DFT results

the reaction Rh(CH2CHCH2)(CO)2* → Rh(CH2CHCH)(CO)2* + H* on Al/Rh-terminated RhAl(110) precovered with 15.8 Al per nm², 1.01 nm² cell by optB88-vdW//rev-vdW-DF2 (remark: the same calculation in rev-vdW-DF2 missed its lab check on clean surfaces' barriers; the surface itself rearranges) → activation barrier from the adsorbed reactant 1.99 eV, energy of the transition state relative to the gas-phase reactant -0.28 eV
bare GaN(10-10), B atom (bonded to 3 F, and to N of the surface) of intact adsorbed BF3, coverage 1.01 per nm² by PBEsol ΔSCF on r²SCAN+rVV10 geometries (remark: not checked against measurements; partly dissociated, with a bond stretched by over 18%) → core-level B 1s binding-energy shift (relative to B bonded to 3 F in gaseous BF3) -4.50 eV
amorphous SiO2 surface with 4.1 OH nm⁻², etch step (*O)2SiF2 + HF(g) → (*O)SiF3 + *OH (HF breaking the Si-O back bond), 1.45 nm² cell, Si site starting with 1.58 and 1.58 Å bonds to F and 1.59 and 1.61 Å bonds to O by transition-state theory on rev-vdW-DF2//r²SCAN+rVV10 (remark: r2SCAN+rVV10 missed its lab check on barriers; one patch of a glass that a learned potential made; one site of one small amorphous model; the surface is metastable, as it has a lower form) → log10 of the rate constant of crossing the barrier in s⁻¹ (from the adsorbed state, 25 °C) -4.1, log10 of the rate constant of crossing the barrier in s⁻¹ (from the adsorbed state, 250 °C) 2.9, log10 of the rate constant of crossing the barrier in s⁻¹ (from the adsorbed state, 600 °C) 6.7
In-Zn-O in the amorphous phase (In:Zn at. ratio 1:1), 11 O atoms (those within 4 Å of the defect) at an O vacancy (charge +2; the missing O was bonded to 4 In; nearest metals In at 2.2 Å, In at 2.3 Å, In at 2.4 Å, In at 2.8 Å and Zn at 3.2 Å) by DFT-r2SCAN (remark: not checked against measurements; a learned potential made the glass; without the cell's charged background, about 0.2 eV higher per unit of positive charge) → mean initial-state O 1s binding-energy shift (relative to the same atoms without the defect) 0.18 eV
the gas-phase dissociation SbH(iPr)2 → SbH(iPr) + iPr by r²SCAN-D4//ωB97X-D3(BJ) (remark: not checked against measurements) → bond dissociation energy at 0 K 1.91 eV
one C atom on defective freestanding ML 1H-MoS2 (single S vacancy in the top plane) by transition-state theory on RPBE-D3(0) on r²SCAN+rVV10 geometries (remark: not checked against measurements; bonds of the sheet break open; new bonds form within the sheet; a lower site may be missing; only between two bound sites, not for getting free; rough, by a factor of ten or more; no tunnelling) → log10 of the rate of crossing the barrier through the sheet in s⁻¹ (from where it lands from above, 25 °C) -60.7, log10 of the rate of crossing the barrier through the sheet in s⁻¹ (from where it lands from above, 400 °C) -19.6
V_O near the a-Y2O3/a-SiO2 interface, 1.3 Å into the amorphous Y2O3 from interface 1, total charge 0, reaction: among the atoms of the O vacancy + H2, a step that breaks Y-O, Y-H, Y-O and Y-H and forms Y-H, Y-O, Y-H and Y-H by HISS (remark: one path at one site in one model; a more direct path may be much lower; an end point may not be fully relaxed; more than one step, with one saddle converged; not checked against measurements) → energy of the transition state relative to the neutral site alone and H2 in the gas -0.62 eV
pristine Au(111), ordered monolayer of the carboxylic acid C13H23F3O2 (R-COOH → RCOO* + ½ H2, R = 12,12,12-trifluorododecyl) by rev-vdW-DF2 (remark: this kind of calculation missed its lab check; without the herringbone reconstruction) → packing density with the lowest energy per molecule (out of 3.43, 3.92 and 4.58) 4.58 molecules/nm²
monoclinic hafnium oxide, Cr_Hf, q = -1, S = 3/2, without phonon–carrier scattering, n_def = 1×10²⁰ cm⁻³ by r²SCAN + T-matrix and Boltzmann transport (remark: this method missed its lab check on dopants that give free carriers; the defect's scattering is probably a little low; leaves out scattering by the defect's spin or reorientation; the host's anharmonic force constants fit less well than usual) → mean phonon-defect scattering rate from the force-constant change alone (1.5 THz) 1.1 ns⁻¹, mean phonon-defect scattering rate from the force-constant change alone (2 THz) 4.6 ns⁻¹, mean phonon-defect scattering rate from the force-constant change alone (3 THz) 41 ns⁻¹, mean phonon-defect scattering rate from the force-constant change alone (4 THz) 46 ns⁻¹, mean phonon-defect scattering rate from the force-constant change alone (6 THz) 46 ns⁻¹, mean phonon-defect scattering rate from the force-constant change alone (8 THz) 62 ns⁻¹
diamond cubic Si (Fd-3m), Sn on Si's site next to interstitial C, net spin 0 μB at charge 0 and 1 μB at charge -1 by DD-r²SCAN (remark: such values missed their lab check) → vertical emission energy if radiative (electron capture at charge 0) 0.07 eV, vertical photoionization energy (electron release from charge -1) 0.26 eV, vertical emission energy if radiative (hole capture at charge -1) 0.89 eV, vertical photoionization energy (hole release from charge 0) 1.08 eV
cubic Sc2O3 (Ia-3), Sn migration by the vacancy mechanism, path: the lowest for long-range travel, on Sc's site, paired with a vacancy of Sc, charge -2 by DFT-HSE06 (remark: not checked against measurements) → migration barrier 2.89 eV
amorphous mixed oxide of indium, gallium and zinc in the atomic proportions 4:1:1, O atom (bonded to 1 In and 2 Zn; 2.97 Å from the defect) at an O vacancy (charge 0; the missing O was bonded to 2 In and 1 Ga; nearest metals In at 1.3 Å, In at 1.9 Å, Ga at 2.6 Å, Zn at 3.1 Å and In at 3.9 Å) by HSE06 on r²SCAN geometries (remark: such values missed their lab check; a learned potential made the glass) → quadrupole coupling C_Q of ¹⁷O 5.00 MHz
amorphous mixed oxide of indium, gallium and zinc in the atomic proportions 3:2:1, O atom (neighbours Ga at 1.81 Å (which has 4 O), Zn at 2.06 Å (5 O), In at 2.23 Å (6 O), In at 2.31 Å (6 O); 2.72 Å from the defect) at an O vacancy (charge +2; the missing O was bonded to 1 In, 2 Ga and 1 Zn; nearest metals Zn at 2.4 Å, Ga at 2.5 Å, In at 2.8 Å, Ga at 2.9 Å and Ga at 3.5 Å) by DFT-r2SCAN (remark: such values missed their lab check; a learned potential made the glass) → quadrupole coupling C_Q of ¹⁷O 2.60 MHz, field-gradient asymmetry η 0.49
shorted metal-ferroelectric-metal structure of Pca2_1 Hf0.5Zr0.5O2(001) with Ti-terminated TiN(111) as top and bottom electrodes, 8 cation planes thick, ordered alloy, rock-salt TiN strained to fit the film, abrupt single-domain model, polarization counted from cubic fluorite, with 1/2 O added and 1/2 H added for each outermost cation at its top interface, polarized toward the top interface by r²SCAN+rVV10 (remark: not checked against measurements; the reference film became distorted at an interface; includes any change in the interface's reconstruction) → energy change from the stoichiometric interface (relative to O2 and H2 at 0 K, uncorrected) -6.31 eV per OH added
reaction Cu(dmap)2* → Cu(dmap)* + dmap* on Al-terminated θ-CuAl2(001) precovered with 2.7 C2H5 per nm², 1.83 nm² cell, dmap: 1-dimethylamino-2-propoxide by r²SCAN+rVV10//rev-vdW-DF2 (remark: the same calculation in rev-vdW-DF2 missed its lab check on clean surfaces' barriers; the saddle has no imaginary mode on a rigid slab; the surface itself rearranges) → energy of the transition state relative to the gas-phase reactant -5.08 eV
gallium arsenide, Ir_Ga, net spin moment: 0 μB for charge +2, 1 μB for charge +1 by DFT-HSE06 (remark: from an extrapolated curve; such barriers missed their lab check, and real ones can be far lower) → classical capture barrier from the configuration-coordinate curves (electron capture at charge +2) 1.75 eV
MoO2I2* → MoOI2* + O* on Mo(321) already carrying 16.2 × 10¹⁴ B adatoms/cm², 1.11 nm² surface supercell by RPBE//rev-vdW-DF2 (remark: the saddle has no imaginary mode on a rigid slab; the surface itself rearranges; the search may have missed a lower arrangement of the layer) → energy of the transition state relative to the gas-phase reactant -0.79 eV, energy of the transition state less that on the clean surface, both relative to the gas 3.93 eV
regular As-As bond near the Al2O3/As-terminated In0.5Ga0.5As(001) interface, 1.2 Å into the In0.5Ga0.5As from interface 1, the upper As-terminated (001) face of In0.5Ga0.5As against Al2O3, total charge 0, reaction: among the atoms of As-As + HCl, a step that breaks As-As and As-H and forms As-As and As-H by HISS + transition-state theory with a kT/h prefactor (remark: one path at one site in one model; a more direct path may be much lower; not checked against measurements) → log10 of the zero-point-corrected forward rate per second (at 125 °C) -9.6, log10 of the zero-point-corrected forward rate per second (at 400 °C) -0.2, log10 of the zero-point-corrected reverse rate per second (at 125 °C) -20.1, log10 of the zero-point-corrected reverse rate per second (at 400 °C) -6.4
BN (F-43m), Mg on B's site next to interstitial H, in its lowest form at each charge by DFT-r2SCAN (remark: not checked against measurements) → relaxation volume (charge +1, Fermi level at the valence band top) 12.4 Å³, relaxation volume (charge +1, Fermi level at the conduction band bottom) 13.0 Å³, slope of the formation energy with tensile biaxial strain in the (001) plane (charge +1, Fermi level at the valence band top, minimum over orientations) -504 meV/%, slope of the formation energy with tensile biaxial strain in the (001) plane (charge +1, Fermi level at the valence band top, maximum over orientations) -465 meV/%, slope of the formation energy with tensile strain under uniaxial stress along [110] (charge +1, Fermi level at the valence band top, minimum over orientations) -280 meV/%, slope of the formation energy with tensile strain under uniaxial stress along [110] (charge +1, Fermi level at the valence band top, maximum over orientations) -227 meV/%
alpha-Al2O3 (R-3c), Mo on Al's site, charge +2, spin 1/2, about C1 symmetry, nucleus: O with 3 Al at 1.89 to 2.07 Å and 1 Mo at 2.02 Å, 2.02 Å from the atom with the most spin by DD-PBE0 on HSE06 geometries → isotropic ¹⁷O hyperfine coupling a -4.02 MHz, axial ¹⁷O hyperfine coupling b (A∥ = a + 2b) -6.25 MHz, quadrupole coupling eQVzz/h of ¹⁷O 3.13 MHz, net spin on the atom (in its Voronoi cell) 0.040 electrons
polar orthorhombic (Pca21) ZrO2 with Ba on 6.25% of the cation sites and Nb on 12.5% of the cation sites, no applied stress, one SQS realization with cell contents Zr26Nb4Ba2O64 by r²SCAN+rVV10 → mean Bader charge of Nb 2.87 e, mean Bader charge of Zr 2.68 e, mean Bader charge of Ba 1.54 e, mean Bader charge of O -1.32 e
the reaction SiH3CH3* → CH3* + SiH3* on Si-terminated CoSi2(111) precovered with 0.7 iPr-dad per nm², 1.49 nm² cell, iPr-dad: 1,4-diisopropyl-1,4-diazabutadiene by RPBE//rev-vdW-DF2 (remark: not checked against measurements) → reaction energy (each species adsorbed separately) -0.48 eV
In-Ga-O in the amorphous phase (In:Ga at. ratio 1:5), O atom (bonded to 3 Ga; 2.81 Å from the defect) at an O vacancy holding one H (charge +1; as H on metal; the missing O was bonded to 3 Ga; nearest metals Ga at 1.7 Å, Ga at 2.1 Å, Ga at 2.2 Å, Ga at 3.4 Å and Ga at 3.6 Å) by LAK on r²SCAN geometries (remark: such values missed their lab check; a learned potential made the glass; the structure isn't a minimum in HSE06) → quadrupole coupling C_Q of ¹⁷O 6.59 MHz
SiO2 on fully relaxed (001) Si0.5Ge0.5, Ge dangling bond (backed by two Si and one Ge) (charge 0; spin moment 1 μB; 0.9 Å into the Si0.5Ge0.5 from the interface; nearest its centre are Ge at 0.0 Å, Si at 2.4 Å and Si at 2.4 Å) in a stack by PBEsol on HSE06 geometries (remark: atoms' shifts narrowly missed their lab check; one small model of the interface; the alloy is an ordered stand-in) → initial-state O 1s binding-energy shift caused by the defect (one atom 3.6 Å from the defect's centre) -0.01 eV, initial-state Si 2p binding-energy shift caused by the defect (one atom 3.7 Å from the defect's centre) 0.00 eV, initial-state Ge 2p binding-energy shift caused by the defect (one atom 3.9 Å from the defect's centre) -0.01 eV, initial-state Si 2p binding-energy shift caused by the defect (mean over 2 atoms 3.9 Å from the defect's centre) 0.00 eV, initial-state Si 2p binding-energy shift caused by the defect (one atom 4.0 Å from the defect's centre) 0.01 eV, initial-state Ge 2p binding-energy shift caused by the defect (one atom 4.0 Å from the defect's centre) 0.01 eV
solution-phase reaction H2O + Zr(OH)3(OSiF3) → SiF3(OH) + Zr(OH)4 (solvent: water), in pure water, 1 M undissociated molecules, continuum solvation only by LC-ωPBE-D3(BJ)/SMD//B3LYP-D4 (remark: checked against only a few measurements) → Gibbs energy of reaction at 25 °C 28.2 kJ/mol
zinc-blende ZnSe (F-43m), vacancy of Zn next to interstitial H, charge -1, atom: Se with 1 H at 1.48 Å and 3 Zn at 2.50 to 2.51 Å, 1.5 Å from the defect by PBEsol ΔSCF on r²SCAN geometries (remark: such values missed their lab check, which had only other elements) → core-level Se 3d binding-energy shift (relative to the perfect crystal) 0.56 eV
heavily calcium-doped InAs (F-43m, 1.1×10²¹ dopant atoms/cm³ on 6.25% of the indium sites), ordered doping with neutral centers, lattice parameters constrained to undoped r2SCAN+rVV10 values, excluding spin-orbit coupling by LAK on r²SCAN geometries (remark: the same calculation in HSE06 missed its lab check) → rise of the absorption edge 0.690 eV, optical effective mass of the holes 0.681 m_e, unscreened plasma energy 1.50 eV
amorphous In-Ga-Zn oxide (In:Ga:Zn = 2:3:1), Ga atom (bonded to 5 O at 1.83 to 2.04 Å), defect-free, quenched sample 5 by DFT-r2SCAN (remark: such values missed their lab check; a learned potential made the glass) → quadrupole coupling C_Q of ⁷¹Ga -13.2 MHz, field-gradient asymmetry η 0.49
YAl3 (P63/mmc, No. 194), 0.2 at.% Al-rich by r²SCAN + transition-state theory with r²SCAN vibrations (remark: this method missed its lab check on diffusion in compounds; a lower path may exist) → log10 of the net-transport (not tracer) diffusivity of Y in cm²/s at 300 °C (along c) -33.0, log10 of the net-transport (not tracer) diffusivity of Y in cm²/s at 400 °C (along c) -28.3, prefactor of the net-transport (not tracer) diffusivity of Y (along c) 0.02 cm²/s
H-covered Si0.5Ge0.5(100) surface (2×1, 1 H on each dimer atom), etch step (*Ge)(*Si)(*SiH)GeH + H2O(g) → (*Ge)(*Si)GeH(OH) + *SiH2 (H2O breaking the Ge-Si dimer bond), initial d(Ge–H) = 1.54 Å, d(Ge–Si) = 2.40 and 2.46 Å, d(Ge–Ge) = 2.44 Å at the reacting Ge, cleaved bond 2.46 Å, cell area 1.22 nm² by transition-state theory on r²SCAN+rVV10 (remark: this method missed its lab check on barriers; one random arrangement of the alloy) → log10 of the rate of crossing the barrier in s⁻¹ (from the gas at 1 Torr, per free site, 25 °C) -18.9, log10 of the rate of crossing the barrier in s⁻¹ (from the gas at 1 Torr, per free site, 250 °C) -9.5, log10 of the rate of crossing the barrier in s⁻¹ (from the gas at 1 Torr, per free site, 600 °C) -4.3, log10 of the rate constant of crossing the barrier in s⁻¹ (from the adsorbed state, 25 °C) -13.2, log10 of the rate constant of crossing the barrier in s⁻¹ (from the adsorbed state, 250 °C) -2.4
In-Zn-O in the amorphous phase (In:Zn at. ratio 1:5), Zn atom (with a share of the trapped electrons; neighbours O at 1.91 and 1.99 Å; nearest metal Zn at 2.43 Å; 1.3 Å from the defect) at an O vacancy (charge 0; the missing O was bonded to 1 In and 3 Zn; nearest metals Zn at 1.3 Å, Zn at 1.5 Å, Zn at 2.1 Å, In at 2.6 Å and In at 3.4 Å) by HSE06 ΔSCF on r²SCAN geometries (remark: not checked against measurements; a learned potential made the glass; includes a lasting rearrangement of the glass) → core-level Zn 2p binding-energy shift (relative to its element's mean in the defect-free film) 0.40 eV
magnesium oxide, Al_Mg–H_i center, charge +1, spin 1/2, about Cs symmetry, nucleus: O with 1 H at 1.91 Å and 6 Mg at 2.06 to 2.18 Å, 1.91 Å from the atom with the most spin, mean of 2 alike by r²SCAN on HSE06 geometries (remark: this charge is never the stable one; in a test radical the isotropic part was over 25% off the all-electron value) → isotropic ¹⁷O hyperfine coupling a -94.2 MHz, axial ¹⁷O hyperfine coupling b (A∥ = a + 2b) -21.8 MHz